First-principles data

MgO (space group Fm-3m), Na on Mg's site next to Na on Mg's site, charge 0, spin 1, about D2h symmetry, nucleus: Mg with 6 O at 2.07 to 2.19 Å, 2.19 Å from the atom with the most spin, mean of 4 alike by r²SCAN on HSE06 geometries (remark: HSE06, which gave the structure, may spread the hole too far) => quadrupole coupling eQVzz/h of ²⁵Mg 2.94 MHz, net spin on the atom (in its Voronoi cell) -0.005 electrons